formula & space group & case & theory & remark & substitution energy [eV] \\
\hline
spinel ZnGa2O4 & Fd-3m & Al substituting for Zn, 1 in 4 & PBEsol & - & -1.4 \\
AlN & F$\bar{4}$3m & Sc$_\text{Al}$ defect, on 1 of 27 sublattice sites & r²SCAN+rVV10 & doubtful: it includes the strain energy of another functional's geometry & 0.5 \\
TiO$_{2}$ & Pnma & Er$_\text{Ti}$ defect, on 1 of 8 sublattice sites & PBEsol & - & 2.2 \\
cubic ReO$_{3}$ & Pm$\bar{3}$m & vanadium-on-Re substitution, on 1 of 8 sublattice sites & PET-MAD-S 1.6 (machine-learned potential) & - & -1.7 \\
β-HGaO2 & Pmn21 & Mg substituting for Ga, 1 in 8 & PBEsol & - & 0.5 \\
TaS$_{2}$ & - & Fe$_\text{Ta}$ defect in a sheet, on 1 of 12 sublattice sites & PET-OMat-S (machine-learned potential) & - & 1.8 \\
OsRu3B8 & Amm2 & Mn substituting for Ru (site 2 of 2), 1 in 9 & MACE-MPA-0 (machine-learned potential) & - & 0.1 \\
SrCuP & P6$_{3}$/mmc & S$_\text{P}$ defect, on 1 of 8 sublattice sites & PBE & - & -0.2 \\
Sc6CdIn & P-6m2 & Zn substituting for In, 1 in 6 & PBEsol & - & 0.8 \\
geversite (PtSb$_{2}$) & - & In$_\text{Sb}$ defect, on 1 of 16 sublattice sites & PBE & - & 0.6 \\
MgS & P63mc & In substituting for Mg (site 1 of 2), 1 in 16 & LDA & doubtful: it includes the strain energy of another functional's geometry & 3.0 \\
NaLiNb$_{2}$O$_{6}$ & R3 & Mg$_\text{Na}$ defect, on 1 of 4 sublattice sites & PET-OMat-S (machine-learned potential) & - & -1.1 \\
GaAl3N4 & P-43m & O substituting for N, 1 in 16 & PBEsol & - & -0.6 \\
ScLiSn & F-43m & Cd substituting for Li, 1 in 8 & PBE & - & 0.3 \\
RuIr$_{3}$O$_{8}$ & Cmmm & Nb$_\text{Ir}$ defect (site 1 of 2), on 1 of 6 sublattice sites & MACE-MPA-0 (machine-learned potential) & - & -4.9 \\
Ge2Si & P3m1 & Ga substituting for Si (site 1 of 2), under +4.5% of biaxial strain in the (0001) plane ({111} on the underlying cubic axes), 1 in 8 & PBEsol & - & 0.2 \\